When the SiI₃⁺ + I dissociation channel of the isolated, rearranged SiI₄⁺ ion is calculated with ωB97M-V//ωB97X-D3(BJ) (remark: not checked against measurements), the energy of dissociation at 0 K is 0.84 eV.

When the gas-phase dissociation YH(OEt)2⁺ → Y(OEt)2⁺ + H is calculated with ωB97M-V//ωB97X-D3(BJ) (remark: not checked against measurements), the energy of dissociation at 0 K is 0.07 eV.

We ran ωB97M-V//ωB97X-D3(BJ) on the gas-phase dissociation CHBr⁺ → CBr⁺ + H (remark: not checked against measurements) and found that its energy of dissociation at 0 K is 3.14 eV.

When the gas-phase dissociation SiEt(NMe2)⁺ → Si(NMe2) + C2H5⁺ is calculated with ωB97M-V//ωB97X-D3(BJ) (remark: not checked against measurements), the energy of dissociation at 0 K is 3.44 eV.

We ran ωB97M-V//ωB97X-D3(BJ) on the gas-phase dissociation FeCpCl(CO)⁺ → FeCl(CO)⁺ + Cp (remark: not checked against measurements) and found that its energy of dissociation at 0 K is 2.99 eV.

When the gas-phase dissociation Si(OH)(OtBu)3⁺ → Si(OtBu)3 + OH⁺ is calculated with ωB97M-V//ωB97X-D3(BJ) (remark: not checked against measurements), the energy of dissociation at 0 K is 9.97 eV.

When the gas-phase dissociation HfEt(NMe2)⁺ (rearranged) → Hf(NMe2)⁺ + C2H5 is calculated with ωB97M-V//ωB97X-D3(BJ) (remark: not checked against measurements), the energy of dissociation at 0 K is 2.75 eV.

We ran ωB97M-V//ωB97X-D3(BJ) on the gas-phase dissociation InMe2(OH)⁻ → InMe(OH)⁻ + CH3 (remark: not checked against measurements) and found that its energy of dissociation at 0 K is 1.42 eV.

We ran ωB97M-V//ωB97X-D3(BJ) on the gas-phase dissociation TiCl3Br⁺ → TiCl3 + Br⁺ (remark: not checked against measurements; unsure, as CCSD(T) disagrees) and found that its energy of dissociation at 0 K is 3.80 eV.

When the gas-phase dissociation GaMe(OiPr)⁻ → GaMe + OiPr⁻ is calculated with ωB97M-V//ωB97X-D3(BJ) (remark: not checked against measurements), the energy of dissociation at 0 K is 2.08 eV.

When the gas-phase dissociation LaMe2(OH)⁺ → LaMe(OH) + CH3⁺ is calculated with ωB97M-V//ωB97X-D3(BJ) (remark: not checked against measurements), the energy of dissociation at 0 K is 5.29 eV.

We ran ωB97M-V//ωB97X-D3(BJ) on the gas-phase release of a singly charged bromine cation from SbBr₂⁺ to form SbBr (remark: not checked against measurements) and found that its energy of dissociation at 0 K is 6.15 eV.